Q: What does hybrid DFT (HSE06) give for substitutional In on the Hf site in baddeleyite-type HfO₂ (charge 0, spin 1/2, about C1 symmetry, nucleus: Hf with 7 O at 2.07 to 2.18 Å, 2.07 Å from the atom with the most spin) (remark: a lower, rearranged state exists; the isotropic part lacks core polarization)?
A: The ¹⁷⁷Hf principal hyperfine coupling constant (smallest in magnitude) is -20.7 MHz, the intermediate-magnitude principal value of the ¹⁷⁷Hf hyperfine tensor is -22.6 MHz and the hafnium-177 hyperfine interaction tensor eigenvalue farthest from zero is -23.2 MHz.